Calculated properties

Mg₃Be₄P₄H₂ (No. 166) by r2SCAN -> bulk modulus B 87 GPa